First-principles data

Task: estimate the r²SCAN+rVV10 result for monoclinic ScBiTl2Te4 (P2/m).
Answer: Sc quadrupolar coupling constant C_Q (absolute value) 1.78 MHz and max. NQR freq. (Sc) 0.372 MHz

Task: estimate the r²SCAN result for VCr2Si (P42/mmc).
Answer: Cr quadrupolar coupling constant C_Q (absolute value) 4.20 MHz, max. NQR freq. (Cr) 2.30 MHz, V_zz(Si) -0.74 ×10²¹ V/m² and EFG asymmetry parameter η at the Si site 0.67

Q: What does r²SCAN+U give for Ca2NiF6 (P42/mnm)?
A: The Ni quadrupolar coupling constant C_Q (absolute value) is 2.81 MHz and the max. NQR freq. (Ni) is 1.43 MHz.

Q: What does r²SCAN give for BaZrWN4 (P21/m)?
A: The Zr quadrupolar coupling constant C_Q (absolute value) is 39.7 MHz, the max. NQR freq. (Zr) is 11.8 MHz, the V_zz(W) is -32.8 ×10²¹ V/m² and the EFG asymmetry parameter η at the W site is 0.25.

Q: What does r²SCAN+U give for trigonal CoMgF6 (P-31c)?
A: The Co quadrupolar coupling constant C_Q (absolute value) is 143 MHz, the max. NQR freq. (Co) is 30.6 MHz, the V_zz(F) is 19.3 ×10²¹ V/m² and the EFG asymmetry parameter η at the F site is 0.06.

Task: estimate the r²SCAN result for Co2Ni2Ir5 (C2/m).
Answer: Ni quadrupolar coupling constant C_Q (absolute value) 3.69 MHz and max. NQR freq. (Ni) 1.97 MHz

Q: What does r²SCAN+rVV10 give for rhombohedral Ti2SbSe2 (R-3m)?
A: The Sb quadrupolar coupling constant C_Q (absolute value) is 195 MHz, the max. NQR freq. (Sb) is 58.5 MHz, the V_zz(Se) is -0.05 ×10²¹ V/m² and the EFG asymmetry parameter η at the Se site is 0.00.

Q: What does r²SCAN give for hexagonal CsGe3TaO9 (P-6c2)?
A: The Ge quadrupolar coupling constant C_Q (absolute value) is 26.1 MHz, the max. NQR freq. (Ge) is 4.33 MHz, the V_zz(Ta) is -8.23 ×10²¹ V/m², the EFG asymmetry parameter η at the Ta site is 0.00, the Ta quadrupolar coupling constant C_Q (absolute value) is 631 MHz and the max. NQR freq. (Ta) is 135 MHz.